First-principles data

crystal  symmetry  theory  result
Ga$_{2}$AlAsSe$_{3}$  Cm, No. 8  r2SCAN, from the elastic constants  polycrystalline P-wave velocity V$_{P}$ 4.19 km s⁻¹; polycrystalline shear wave velocity v$_{s}$ 2.46 km s⁻¹; Debye characteristic temperature from elastic data 275 K
Dy$_{3}$Sc$_{2}$S$_{7}$ (20$\bar{3}$) surface  C2/m, No. 12  r2SCAN meta-GGA  surface energy γ 0.8 J/m^2
LuZnGaO4  R3m  HSE06 with spin-orbit coupling where it matters, over all directions  electron effective mass 0.35 m₀
Ba$_{4}$Nb$_{25}$O$_{40}$  P2/m, No. 10  r2SCAN meta-GGA  hyperbolic window width ΔE 0.00 eV; C* 5; CIELAB lightness 67; CIELAB a* -2; CIELAB b* 4; minimum plasma energy over polarizations 1.39 eV